With GGA-PBEsol, we obtain for Ru4AsP in P4mm a density of states within about 0.2 eV of the Fermi level of 1.122 states/eV per atom.
With GGA-PBE, we obtain for MoRu2Ni in P-6m2, hexagonal an energy of formation of 0.12 eV/atom.
Calculations on orthorhombic MgSiN2 in Pna21, orthorhombic (+1% [100] uniaxial strain) with SevenNet-l3i5 (machine-learned potential) yield a volume of 10.9 Å³/atom.
Calculations on SnGeTe2 in Cm, monoclinic (+2.4% [001]/[010] shear strain) with HSE06 hybrid DFT yield a computed smallest direct gap of 0.521 eV.